DFT results

We ran r2SCAN+rVV10 on Bi₂Sn₂S₅ (P3̄m1) (remark: has imaginary modes) and found that its frequency of the most unstable phonon mode is -47 cm^-1 and its highest lattice vibrational frequency is 259 cm^-1.
When Tl₂CaO₄ (Cmcm) is calculated with r2SCAN (remark: has imaginary modes), the frequency of the most unstable phonon mode is -47 cm^-1, the highest lattice vibrational frequency is 569 cm^-1 and the highest LO phonon frequency at Γ is 569 cm^-1.
When orthorhombic Nd₂NiO₄ (Cmce) is calculated with r2SCAN+U (remark: has imaginary modes), the frequency of the most unstable phonon mode is -47 cm^-1 and the highest lattice vibrational frequency is 712 cm^-1.
We ran r2SCAN+U+rVV10 on FeHfCl₆ (C2/c) (remark: has imaginary modes) and found that its frequency of the most unstable phonon mode is -155 cm^-1 and its highest lattice vibrational frequency is 332 cm^-1.